CCrHfN (space group R3m); SevenNet-l3i5 (machine-learned potential) (remark: not the ground state); elastic constant C44 70.87 GPa; Poisson's ratio (Hill average) 0.382; longitudinal speed of sound in a polycrystal 5.588 km/s; transverse speed of sound in a polycrystal 2.441 km/s; elastic Debye temperature 374.3 K
LaO₈Si₂Ta (space group I4̄m2); SevenNet-l3i5 (machine-learned potential); energy of formation -2.8 eV per atom